Computed values

1. amorphous phase of InGaZnO4 (270 K/ps quench), O atom (of a hydroxyl; neighbours Zn at 1.97 Å (which has 4 O), In at 2.29 Å (6 O), In at 2.50 Å (6 O); H at 0.987 Å; 0.99 Å from the defect) at interstitial H (charge -1; as a hydroxyl; nearest metals Zn at 2.2 Å, Zn at 2.3 Å, In at 2.5 Å, In at 2.6 Å and In at 2.7 Å): LAK ΔSCF on r2SCAN geometries (remark: a learned potential made the glass; metals trap two of the electrons, and in HSE06 such forms are almost never as stable as charge +1; includes a lasting rearrangement of the glass; without the cell's charged background, about 0.2 eV higher per unit of positive charge) oxygen 1s core-level binding energy minus its mean value in the film without defects 1.22 eV
2. monoclinic hafnia, Sn atom occupying a Hf lattice site neighboring interstitial N (Sn_Hf–N_i), charge +3, atom: O with 1 N at 1.43 Å and 3 Hf at 2.31 to 2.36 Å, 1.4 Å from the defect: r2SCAN ΔSCF (remark: such values missed their lab check) oxygen 1s core-electron binding energy minus its value at the same site in the defect-free lattice 2.81 eV, O 1s core-level shift with respect to the site-averaged pristine bulk value 3.06 eV, initial-state contribution to the O 1s core-level shift relative to the same site in the perfect crystal 2.66 eV, final-state relaxation contribution to the O 1s BE shift from the perfect-lattice value at the same site 0.15 eV
3. pristine molybdenum (110) substrate, O atom (in C8H10O2Ru; bonded to C, and to Mo of the surface) of reacted tricarbonyl(2,3-dimethylbutadiene)ruthenium (split into C8H10O2Ru (on Mo) and CO (on Mo)), areal coverage of 0.89 per square nanometer: r2SCAN ΔSCF on r2SCAN+rVV10 geometries (remark: not checked against measurements; other products may be lower) O 1s CLS after adding the surface's pre-adsorption work function (ref. O bonded to C in Ru(dmbd)(CO)3 gas) -3.80 eV, initial-state part of the O 1s shift (relative to O bonded to C in gaseous Ru(dmbd)(CO)3, after adding the adsorbate-free surface's work function) -0.59 eV, final-state (screening) part of the O 1s shift (relative to O bonded to C in gaseous Ru(dmbd)(CO)3, after adding the adsorbate-free surface's work function) -3.21 eV
4. amorphous In2O3 (a-In2O3), O atom (neighbours In at 2.01 Å (which has 6 O), In at 2.08 Å (5 O), In at 2.10 Å (5 O); 2.43 Å from the defect) at interstitial H (charge -1; as H on metal; nearest metals In at 1.8 Å, In at 1.9 Å, In at 3.2 Å, In at 3.3 Å and In at 3.4 Å): r2SCAN ΔSCF (remark: not checked against measurements; a learned potential made the glass; usually not the lowest form at this charge; includes a lasting rearrangement of the glass; without the cell's charged background, about 0.2 eV higher per unit of positive charge) oxygen 1s core-level binding energy minus its mean value in the film without defects -0.55 eV
5. amorphous In-Ga-Zn-O (In:Ga:Zn = 2:2:1), O atom (neighbours Ga at 1.96 Å (which has 4 O), Zn at 2.01 Å (4 O), Zn at 2.09 Å (4 O), In at 2.14 Å (5 O)), quenched sample no. 5, free of defects: LAK ΔSCF on r2SCAN geometries (remark: not checked against measurements; a learned potential made the glass) oxygen 1s core-level binding energy minus its mean value in the film without defects 0.76 eV
6. α-cristobalite SiO2(101) with 4.9 single silanols per nm², O atom (in C6H19HfInN3O2; bonded to H and In; accepting an H bond from O) of the adsorbed product of the step In-O-H* + Hf(NMe2)4 → In-O-Hf(NMe2)3* + HNMe2 (earlier: InMe3 binds at O-H and loses Me as CH4, then H2O replaces the grafted group's Me with OH, releasing CH4 (twice)), coverage 0.61 per nm²: r2SCAN ΔSCF on r2SCAN+rVV10 geometries (remark: not checked against measurements; the product may have lower forms) O 1s core-level shift with respect to O bound to 2 H atoms in gaseous H2O -2.60 eV, O 1s binding-energy shift excluding final-state relaxation, relative to O coordinated to 2 H in gaseous H2O 0.20 eV, final-state term of ΔBE(O 1s) vs. gas-phase H2O (reference O bonded to 2 H) -2.80 eV
7. amorphous SiO2 on rutile SnO2(101), O atom (bonded to 1 Si at 1.63 Å and 1 Sn at 1.94 Å with an angle of 114°; at the interface) in a stack: HSE06 ΔSCF (remark: atoms' shifts narrowly missed their lab check; one small model of the interface) core-level O 1s binding-energy shift (relative to the mean line inside the rutile SnO2) 0.98 eV
8. amorphous In-Ga-Zn-O (In:Ga:Zn = 4:2:3), O atom (neighbours Ga at 1.87 Å (which has 4 O), In at 2.13 Å (4 O), In at 2.28 Å (6 O), In at 2.40 Å (6 O); H at 2.15 Å; 2.15 Å from the defect) at an O vacancy holding one H (charge -1; as H on metal; the missing O was bonded to 2 In and 2 Ga; nearest metals In at 1.5 Å, Zn at 1.7 Å, In at 2.3 Å, Ga at 2.8 Å and Ga at 3.7 Å): r2SCAN ΔSCF (remark: not checked against measurements; a learned potential made the glass; metals trap two of the electrons, and in HSE06 such forms are almost never as stable as charge +1; without the cell's charged background, about 0.2 eV higher per unit of positive charge) oxygen 1s core-level binding energy minus its mean value in the film without defects -0.20 eV
9. (100)-oriented orthorhombic Hf0.5Zr0.5O2 on amorphous SiO2, O atom (bonded to 1 Si at 1.60 Å and 1 Zr at 2.06 Å with an angle of 103°; 2.6 Å from the defect's centre; 0.9 Å into the amorphous SiO2 from the interface) at interstitial H (charge -1; 1.1 Å into the orthorhombic Hf0.5Zr0.5O2 from the interface) in a stack: PBEsol ΔSCF on HSE06 geometries (remark: atoms' shifts narrowly missed their lab check; one small model of the interface; the alloy is an ordered stand-in) O 1s core-level shift relative to the same atom in the defect-free structure -0.21 eV, initial-state part of the defect-induced O 1s BE shift (same atom, with vs. without the defect) -0.17 eV, screening part of the defect-induced O 1s core-level shift (same atom, with vs. without the defect) -0.04 eV
10. monoclinic zirconium dioxide, missing O atom neighboring interstitial H (v_O–H_i), charge +1, on the O site with 3 Zr at 2.05 to 2.16 Å, atom: O with 4 Zr at 2.14 to 2.33 Å, 2.4 Å from the defect: HSE06 ΔSCF on r2SCAN geometries (remark: such values missed their lab check; the H fills the vacancy) oxygen 1s core-electron binding energy minus its value at the same site in the defect-free lattice 0.41 eV, O 1s core-level shift with respect to the site-averaged pristine bulk value 0.66 eV
11. non-crystalline In-Ga oxide of metal composition In:Ga = 1:1, O atom (neighbours Ga at 1.82 Å (which has 4 O), Ga at 2.05 Å (5 O), In at 2.19 Å (5 O); 2.48 Å from the defect) at an O vacancy holding one H (charge -1; as H on metal; the missing O was bonded to 1 In and 2 Ga; nearest metals In at 1.5 Å, Ga at 1.7 Å, Ga at 2.7 Å, Ga at 3.5 Å and In at 3.7 Å): HSE06 ΔSCF on r2SCAN geometries (remark: not checked against measurements; a learned potential made the glass; metals trap two of the electrons, and in HSE06 such forms are almost never as stable as charge +1; without the cell's charged background, about 0.2 eV higher per unit of positive charge) oxygen 1s core-level binding energy minus its mean value in the film without defects -0.63 eV
12. amorphous In-Ga-Zn-O (In:Ga:Zn = 1:1:2), O atom (neighbours Ga at 1.83 Å (which has 4 O), Zn at 2.16 Å (5 O), Zn at 2.18 Å (5 O), In at 2.19 Å (5 O); 3.35 Å from the defect) at an O vacancy (charge +2; the missing O was bonded to 2 In and 2 Zn; nearest metals Zn at 1.7 Å, In at 2.6 Å, Ga at 3.0 Å, Zn at 3.1 Å and Zn at 3.2 Å): r2SCAN ΔSCF (remark: not checked against measurements; a learned potential made the glass; includes a lasting rearrangement of the glass; without the cell's charged background, about 0.2 eV higher per unit of positive charge) oxygen 1s core-level binding energy minus its mean value in the film without defects 0.54 eV